Computed values

Formula & Space group & System & Functional & Remark & Calculated bandgap energy [eV] & lab value \\
\hline
disodium cyanamide & C2/m & - & AM05 & - & 3.25 & - \\
Pd₅Pt & P-6m2 & (11-20)-oriented surface, 8.2 Å thick layer & HSE06 hybrid DFT & - & 0.00 & - \\
Hf₆In₅Sb & Cmmm & - & GGA-PBEsol & - & 0.00 & - \\
AuBiPdSn & P3m1 & (11-20)-oriented surface, 4.3 Å thick layer & r2SCAN meta-GGA & - & 0.00 & - \\
AgNa₂S₆Tl₃ & C2/m & - & HSE06 hybrid DFT & - & 1.02 & - \\
MnSi2 & I4/mmm & (001) surface, 7.3 Å film & HSE06 hybrid DFT & - & 0.00 & - \\
GeLaZn & Cmcm & - & DFT-LDA & - & 0.00 & - \\
MoPt₂ & Immm & (110)-oriented surface, 9.0 Å thick layer & HSE06 hybrid DFT & - & 0.00 & - \\
ZnSnSCl2 & Cmcm & - & DFT-LDA & - & 2.03 & - \\
Ta2SnO6 & C2/m & (110) surface, 14.1 Å film & GGA-PBEsol & doubtful: the cells may differ in a second way, such as a distortion that only some of them made, so their differences needn't come from the stated change & 2.49 & - \\
AuIr₂Si₂ & I4/mmm & (101)-oriented surface, 3.5 Å thick layer & GGA-PBEsol & - & 0.00 & - \\
AlTa₂ & I4/mcm & - & WC & - & 0.00 & AlTa2 (P42/mnm): band gap = 0 eV (metallic, no gap) \\
silicon disulfide & Pna2₁ & (110)-oriented surface, 13.9 Å thick layer & HSE06 hybrid DFT & - & 2.06 & - \\
Y6Au4AlGa & I4/mmm & - & mBEEF & - & 0.00 & - \\
Al₂NP & R3m & (11-20)-oriented surface, 8.7 Å thick layer & LAK & - & 1.38 & - \\
AuI₂Rb₃ & I4/mmm & - & HSE06 hybrid DFT & - & 3.51 & - \\
Ga₃V & I4/mmm & (100)-oriented surface, 9.2 Å thick layer & HSE06 hybrid DFT & - & 0.00 & - \\
CoFe₃Ge₃Ni₂ & Amm2 & - & HSE06 hybrid DFT & - & 0.00 & - \\
BiCdClS₂ & C2/m & - & HSE06 hybrid DFT & - & 2.61 & - \\
Al₅SrZn₂ & Immm & (010)-oriented surface, 11.0 Å thick layer & HSE06 hybrid DFT & - & 0.00 & - \\
Co₂Ga₅Sr & Immm & (100)-oriented surface, 4.0 Å thick layer & r2SCAN+rVV10 & - & 0.00 & - \\
CoIrMn₂Rh₂Si₂ & P-4m2 & - & HSE06 hybrid DFT & - & 0.00 & - \\
PdTi₅ & P4/mmm & (110)-oriented surface, 4.1 Å thick layer & HSE06 hybrid DFT & - & 0.00 & - \\
BaCaSn & - & (001)-cut slab, ~10 Å thick & HISS & - & 0.68 & - \\